Fe3Al [Fm-3m], Sb substituting for Al, 1 in 8; DFT-r2SCAN (remark: doubtful); net spin moment of the cell: 58.84 μB
Mg2GaPN4 [No. 31], Cu on the Mg site, x_Cu = 25%; r²SCAN+rVV10; net spin moment of the cell: 1 μB; largest spin moment on one atom: 0.491 μB
Ge2Si [No. 157], neutral missing Ge atom (next to 4 Ge), supercell size: 36 atoms; optB88-vdW (remark: doubtful); net spin moment of the cell: 0.244 μB; largest spin moment on one atom: 0.033 μB
Ba3Sc4O9 [No. 166], Ti on the Sc site (site 2 of 2), sublattice concentration 1/12; DFT-r2SCAN; net spin moment of the cell: 1 μB; largest spin moment on one atom: 0.629 μB
Ta2W2S7Te [No. 1], vanadium on the Ta site (4-fold site), sublattice concentration 1/4; HISS; net spin moment of the cell: 3.12 μB; largest spin moment on one atom: 1.714 μB
LiLuC2O6 [No. 148], Ti on the Lu site, sublattice concentration 1/4; DFT-r2SCAN; net spin moment of the cell: 1 μB; largest spin moment on one atom: 0.809 μB
In4S3Se3 [Cm], neutral In vacancy (site 1 of 4), 30-atom cell; r²SCAN+D4; net spin moment of the cell: 1 μB; largest spin moment on one atom: 0.396 μB
calcium metagermanate perovskite [No. 62], Cr on the Ge site, sublattice concentration 1/8; DFT-r2SCAN; net spin moment of the cell: 2 μB; largest spin moment on one atom: 1.770 μB
Ga4TeSeS2, As on the Se site in a sheet, sublattice concentration 1/4; DFT-PBEsol; net spin moment of the cell: 0.997 μB; largest spin moment on one atom: 0.139 μB
Cd2HgS3 [No. 1], Cu on the Cd site (site 2 of 3), sublattice concentration 1/12; DFT (LDA) (remark: doubtful); net spin moment of the cell: 0.407 μB; largest spin moment on one atom: 0.126 μB
ZnN2H4Te [No. 4], neutral missing H atom (site 3 of 4), supercell size: 32 atoms; Hartree-Fock; net spin moment of the cell: 1 μB
eldfellite (NaFeS2O8), neutral missing S atom, supercell size: 36 atoms; DFT (LDA) (remark: not the ground state); net spin moment of the cell: 13 μB; largest spin moment on one atom: 4.072 μB
Ruddlesden–Popper Sr3Ti2O7, Ir on the Sr site (9-fold site), sublattice concentration 1/12; mBEEF; net spin moment of the cell: 0.999 μB; largest spin moment on one atom: 0.702 μB
RbSc5Te8 [No. 12], neutral missing Te atom (site 2 of 4), supercell size: 28 atoms; SCAN (remark: doubtful: the moment doesn't fit the electron count, so bands are partly filled on this k-mesh); net spin moment of the cell: 1.644 μB; largest spin moment on one atom: 0.196 μB
germanium difluoride (GeF2) [No. 19], Bi on the Ge site, sublattice concentration 1/8; DFT-r2SCAN; net spin moment of the cell: 1 μB; largest spin moment on one atom: 0.272 μB
In3N2P [No. 1], Ge on the N site (site 3 of 4), sublattice concentration 1/8; DFT-r2SCAN (remark: doubtful); net spin moment of the cell: 0.216 μB; largest spin moment on one atom: 0.092 μB
Mg2GeSiN4 [No. 31], In on the Si site, sublattice concentration 1/4; BEEF-vdW; net spin moment of the cell: 0.999 μB; largest spin moment on one atom: 0.143 μB
NaNiAsO4 [No. 2], neutral missing As atom, supercell size: 42 atoms; DFT (LDA); net spin moment of the cell: 13 μB; largest spin moment on one atom: 1.590 μB
zircon-type yttrium orthovanadate, Pd on the Y site, sublattice concentration 1/8; r²SCAN+rVV10; net spin moment of the cell: 1 μB; largest spin moment on one atom: 0.590 μB
lanthanum vanadate (LaVO4) [No. 14], Ce on the La site, sublattice concentration 1/4; DFT-r2SCAN; net spin moment of the cell: 1 μB; largest spin moment on one atom: 0.937 μB
zirconium vanadate (ZrV2O7) [No. 205], Ga on the Zr site, sublattice concentration 1/4; N12-SX; net spin moment of the cell: 1 μB; largest spin moment on one atom: 0.106 μB
ordered CdS0.75Te0.25 [No. 160], As on the S site (site 2 of 3), sublattice concentration 1/12; DFT-PBEsol (remark: doubtful: the moment doesn't fit the electron count, so bands are partly filled on this k-mesh); net spin moment of the cell: 0.554 μB; largest spin moment on one atom: 0.067 μB
Mg2SiTe4 [No. 121], Sb on the Te site, sublattice concentration 1/20; WC; net spin moment of the cell: 1 μB; largest spin moment on one atom: 0.685 μB
CsH6AsC2Se2 [No. 15], neutral missing Cs atom, supercell size: 48 atoms; MS1; net spin moment of the cell: 1 μB; largest spin moment on one atom: 0.115 μB
cubic barium zirconate [No. 221], Cr on the Zr site, sublattice concentration 1/8; DFT (LDA); net spin moment of the cell: 2.002 μB; largest spin moment on one atom: 1.859 μB
Al6N5As [No. 146], Ge on the As site, sublattice concentration 1/4; DFT-r2SCAN; net spin moment of the cell: 1 μB; largest spin moment on one atom: 0.218 μB
Mg2BeCdS4 [No. 160], Mn on the Cd site (site 1 of 2), sublattice concentration 1/6; SOGGA; net spin moment of the cell: 4.999 μB; largest spin moment on one atom: 4.179 μB
La2PbCl2 [P-3m1], neutral Cl vacancy, 30-atom cell; rVV10; net spin moment of the cell: 0.998 μB; largest spin moment on one atom: 0.057 μB
Na2MgH4S2O8 [No. 2], As on the O site (site 4 of 4), sublattice concentration 1/16; DFT (LDA); net spin moment of the cell: 1 μB; largest spin moment on one atom: 0.504 μB
Ga7AlTe3Se5 [No. 156], Br on the Se site (site 2 of 5), sublattice concentration 1/15; DFT (LDA) (remark: doubtful); net spin moment of the cell: 0.000 μB; largest spin moment on one atom: 0.000 μB
hexagonal lithium manganese borate, neutral F in an interstitial position, supercell size: 36 atoms; TASK (remark: not the ground state); net spin moment of the cell: 29.01 μB; largest spin moment on one atom: 4.644 μB
NbVI6 [No. 162], neutral Li in an interstitial position, supercell size: 24 atoms; r²SCAN+D3(BJ); net spin moment of the cell: 4.999 μB; largest spin moment on one atom: 2.582 μB